Computed values

* Ga1 Pt2 Sc3 in No. 123: vdW-DF-C09 electronic DOS in a window of about ±0.2 eV centered on the Fermi energy 0.534 states/eV per atom
* Nb5 W1 in No. 12: HSE06 incompressibility 200 GPa
* ordered PbS0.4Se0.6 in No. 139, +1.5% biaxial strain in the (001) plane: mBEEF energy relative to the unstrained structure 4.509 meV per atom, mean in-plane stress σ∥ (positive = tensile) 1.746 GPa
* TiGeSi in Cmmm, on the lattice of WGeSi: r²SCAN+SOC electronic DOS in a window of about ±0.2 eV centered on the Fermi energy 0.753 states/eV per atom